First-principles data

## fluorite cadmium fluoride, uniaxial strain ∥ [110]: -3%
PBEsol+SOC results
remark: doubtful
direction-averaged hole mass m$_{h}$ (harmonic mean): 2.864 m₀

## cubic Laves phase ZrNi$_{2}$, external pressure of 1.5 GPa
AM05 results
electronic DOS in a window of about ±0.2 eV centered on the Fermi energy: 1.021 states/eV per atom

## GaIn$_{3}$N$_{4}$ (space group P-43m, No. 215)
PET-OMat-S (machine-learned potential) results
remark: without LO-TO splitting
highest-frequency Γ mode without LO–TO splitting: 569 cm^-1

## Hf$_{2}$W$_{2}$NbN$_{5}$ (space group Cm, No. 8)
PBEsol results
volume: 10.7 A^3/atom

## Sn$_{3}$N$_{4}$ (tin nitride) (space group I-43d, No. 220)
TPSS results
volume: 14.8 A^3/atom

## bronze-phase titanium dioxide
PBEsol results
m$_{e}$*: 2.00 m₀
experiment: TiO2 (anatase, I41/amd): electron mass = 1 m_e (approximate)

## tetragonal titanium hydride, +0.8% (001) biaxial strain
r2SCAN results
a-axis lattice constant: 3.225 Å
lattice parameter c: 4.136 Å
D$_{calc}$: 3.851 g/cm³
mean NN distance: 1.916 Å
shortest bond length from Ti to its first coordination sphere: 1.916 Å
maximum distance from Ti to its first-shell neighbors: 1.916 Å
experiment: unstrained TiH2 (tetragonal, I4/mmm): density = 3.9 g/cm³; unstrained TiH2 (ε, face-centred tetragonal, I4/mmm): a = 4.44 Å (face-centred tetragonal cell, cathodically formed hydride layer)

## SnSiGe2 (space group Fmm2), +1% biaxial strain in the (001) plane
PBEsol results
a-axis lattice constant: 4.168 Å
b: 9.984 Å
lattice parameter c: 10.19 Å
D$_{calc}$: 4.576 g/cm³
mean NN distance: 2.466 Å
shortest bond length from Si to its first coordination sphere: 2.431 Å

## ZnZrCSe (space group P3m1)
r2SCAN+SOC results
volume: 19.6 A^3/atom

## L12 Fe3Ni (space group Pm-3m)
PBEsol results
E$_{form}$: 0.06 eV per atom

## Mn (manganese) (space group Fmmm, No. 69), external pressure of 5 GPa
PBEsol results
total magnetic moment per atom: 0.00 μ_B/atom

## Mn6SnGeC2 (space group P4/mmm)
PET-OMat-S (machine-learned potential) results
modulus of rigidity (Hill average): 66.18 GPa
modulus of elasticity (Hill average): 165.0 GPa
elastic tensor component C$_{11}$: 254.4 GPa
elastic tensor component C$_{12}$: 58.85 GPa
elastic tensor component C$_{13}$: 35.57 GPa
elastic tensor component C$_{33}$: 215.7 GPa

## Ti$_{3}$TaSi$_{4}$ (space group Pmmm, No. 47)
MACE-MPA-0 (machine-learned potential) results
volume: 14.8 A^3/atom

## ZrSi$_{2}$O$_{6}$ (space group C2, No. 5), constrained to the GeSi$_{2}$O$_{6}$ lattice
HSE06 results
calculated band gap: 7.09 eV

## LiNbO$_{3}$ (lithium niobate) (space group C2/m, No. 12), +1% (001) biaxial strain
PBEsol results
remark: doubtful
m$_{e}$*: 3.32 m₀

## Hf$_{5}$SiN$_{8}$ (space group F-43m, No. 216)
PBE results
remark: doubtful
static dielectric constant: 79.5